DFT results

1. the gas-phase dissociative electron attachment e⁻ + CuCl(CO) → CuCl⁻ + CO: PBE0-D3(BJ)//ωB97X-D3(BJ) (remark: not checked against measurements) thermochemical threshold energy at 0 K 0.43 eV
2. process CH<sub>2</sub>Br<sub>2</sub>(g) + e⁻ → CH<sub>2</sub>Br(g) + Br⁺(g) + 2e⁻: r2SCAN-D4//ωB97X-D3(BJ) thermochemical threshold energy at 0 K 14.43 eV
3. the gas-phase ion-pair formation e⁻ + TaCl4(NEt2) → TaCl4⁻ + NEt2⁺ (rearranged) + e⁻: B2GP-PLYP-D3(BJ)//ωB97X-D3(BJ) (remark: not checked against measurements; a ground state's spin is unsure) thermochemical threshold energy at 0 K 6.88 eV
4. dissociative attachment process e + SnF(OH) → F⁻ + Sn(OH) in the gas phase: ωB97M-V//ωB97X-D3(BJ) (remark: not checked against measurements) thermochemical threshold energy at 0 K 1.98 eV